First-principles data

- Cu2Ni3Co in P4mm, tetragonal, (110) facet, slab thickness = 3.5 Å: LDA+SOC average DOS within approximately ±0.2 eV of the Fermi level 1.435 states/eV per atom, largest single-site spin moment (m_max) 1.776 Bohr magnetons, maximum absolute site-resolved orbital moment m_orb 0.113 Bohr magnetons
- MoNb8 in I4/mmm, tetragonal, (110) facet, slab thickness = 13.8 Å: r2SCAN+SOC average DOS within approximately ±0.2 eV of the Fermi level 1.252 states/eV per atom
- Ni3Pt2B2 in C2/m, monoclinic, (110) facet, slab thickness = 8.4 Å: OFR2 average DOS within approximately ±0.2 eV of the Fermi level 0.620 states/eV per atom
- NiCo2Ta, (100) thin film, t ≈ 9 Å, outermost Co atoms replaced with Ru: r²SCAN average DOS within approximately ±0.2 eV of the Fermi level 0.758 states/eV per atom, spin polarization near E_F -34.64 %, largest single-site spin moment (m_max) 1.658 Bohr magnetons
- Ni2YGe in P63/mmc, hexagonal, (10-10) facet, slab thickness = 10.5 Å: GGA-PBEsol average DOS within approximately ±0.2 eV of the Fermi level 0.671 states/eV per atom
- Ga2Co in Cmcm, orthorhombic, (010) facet, slab thickness = 12.6 Å: GGA-PBEsol average DOS within approximately ±0.2 eV of the Fermi level 0.448 states/eV per atom
- CoCdOS, (100) thin film, roughly 11 angstroms thick, using the ordered phase's crystallographic axes: r²SCAN average DOS within approximately ±0.2 eV of the Fermi level 0.328 states/eV per atom, spin polarization near E_F -38.90 %, largest single-site spin moment (m_max) 2.500 Bohr magnetons
- Rh5Ge3, (100) thin film, ca. 14 Å thick: HSE average DOS within approximately ±0.2 eV of the Fermi level 0.419 states/eV per atom
- Zn2La4O in I4/mmm, tetragonal, (001) facet, slab thickness = 14.6 Å: r²SCAN average DOS within approximately ±0.2 eV of the Fermi level 0.816 states/eV per atom
- Cu4Pt3 in I4/mmm, tetragonal: GGA-PBEsol average DOS within approximately ±0.2 eV of the Fermi level 0.643 states/eV per atom, polycrystalline shear modulus in the Voigt-Reuss-Hill approximation 74.18 GPa, aggregate Young's modulus Y (VRH) 199.5 GPa, elastic tensor component C11 340.1 GPa, elastic tensor component C12 144.0 GPa, elastic tensor component C13 192.3 GPa
- CuZrGeAs in P4/nmm, tetragonal, (100) facet, slab thickness = 9.2 Å: optPBE-vdW average DOS within approximately ±0.2 eV of the Fermi level 0.420 states/eV per atom
- SnCr4S8 in F-43m, cubic, (001) facet, slab thickness = 15.0 Å: GGA-PBEsol average DOS within approximately ±0.2 eV of the Fermi level 0.301 states/eV per atom, spin polarization near E_F 60.65 %, largest single-site spin moment (m_max) 2.658 Bohr magnetons
- Mg3Zn2 in Immm, (100) surface, 8.8 Å film: LDA (remark: doubtful) average DOS within approximately ±0.2 eV of the Fermi level 0.474 states/eV per atom
- ordered Ba0.5Ca0.5AgZn in P-3m1, trigonal, (11-20) facet, slab thickness = 7.0 Å: GGA-PBEsol average DOS within approximately ±0.2 eV of the Fermi level 0.636 states/eV per atom
- Pd6Ge2Sb in P-62m, hexagonal, (10-10) facet, slab thickness = 6.2 Å: r2SCAN+SOC average DOS within approximately ±0.2 eV of the Fermi level 0.311 states/eV per atom
- InRuMg2 in P63/mmc, hexagonal, (0001) facet, slab thickness = 8.3 Å: rev-vdW-DF2 average DOS within approximately ±0.2 eV of the Fermi level 0.606 states/eV per atom
- Sc3Ru2PdIn3 in P-62m: MS-PBEl average DOS within approximately ±0.2 eV of the Fermi level 0.773 states/eV per atom
- RuNbZrC in P-6m2, hexagonal, (11-20) facet, slab thickness = 6.2 Å: EV93 average DOS within approximately ±0.2 eV of the Fermi level 0.599 states/eV per atom
- Zr2Ge, (100) thin film, t ≈ 10 Å, outermost Zr atoms replaced with Sc: r²SCAN average DOS within approximately ±0.2 eV of the Fermi level 1.014 states/eV per atom
- HfSbTe in Immm, orthorhombic, (100) facet, slab thickness = 5.8 Å: TM (remark: doubtful) average DOS within approximately ±0.2 eV of the Fermi level 0.435 states/eV per atom
- Sn2InAg in P4/mmm, tetragonal: GGA-PBEsol average DOS within approximately ±0.2 eV of the Fermi level 0.392 states/eV per atom, mean magnitude of the group velocity on the Fermi surface 9.559 10⁵ m/s
- Ag2Sr2Ge in C2/c, monoclinic: OFR2 average DOS within approximately ±0.2 eV of the Fermi level 0.237 states/eV per atom
- Zr6CuAs2 in P-62m, (10-10) surface, 12.8 Å film: optPBE-vdW average DOS within approximately ±0.2 eV of the Fermi level 1.046 states/eV per atom
- Au6Zr2Sc in C2/m, monoclinic, (010) facet, slab thickness = 23.0 Å: GGA-PBEsol average DOS within approximately ±0.2 eV of the Fermi level 0.464 states/eV per atom